First-principles data

We ran r2SCAN+rVV10 on a (10-11) slab of hafnium cobalt silicide (HfCo6Si6) in P6/mmm (t_film = 3.7 Å) and found that its density of states within about 0.2 eV of the Fermi energy is 0.841 states/eV per atom.